Computed values

Calculations on ScGaP2O8 (P-4) (-1% biaxial strain in the (001) plane) with PBE yield a mean electron effective mass of 0.70 electron masses.

Calculations on magnesium cadmium zinc sulfide (Mg2CdZnS4) (R-3m, No. 166) with PBE yield a mean electron effective mass of 0.28 electron masses.

With PBE, we obtain for Sn4S7Se (R3m, No. 160) a mean electron effective mass of 0.43 electron masses.

With GLLB-SC, we obtain for indium aluminum nitride (In3AlN4) (Pm, No. 6) a mean electron effective mass of 0.11 electron masses.

Calculations on zinc bismuth tin oxide (ZnBi2SnO6) (R3, No. 146) with PBE yield a mean electron effective mass of 1.04 electron masses.

Calculations on lithium niobium bismuth oxide (Li2NbBiO6) (R-3, No. 148) (uniaxially strained by +1.5% along [0001]) with PBEsol yield a mean electron effective mass of 0.72 electron masses.

With PBE, we obtain for La3Ge2N3O4 (Immm, No. 71) a mean electron effective mass of 0.27 electron masses.

Calculations on MnGeO4 (Cmmm, No. 65) with PBE yield a mean electron effective mass of 0.44 electron masses.